According to DFT-HSE06, a Zr_Hf-Al_Hf pair in baddeleyite-type HfO2 (charge 0, spin 1/2, about C1 symmetry, nucleus: Hf with 7 O at 2.02 to 2.29 Å, 2.29 Å from the atom with the most spin) (remark: a lower, rearranged state exists; the isotropic part lacks core polarization) has a Hf-177 isotropic HFCC of -15.2 MHz and an axial part (A∥ − A_iso)/2 of the ¹⁷⁷Hf hyperfine tensor of -0.80 MHz.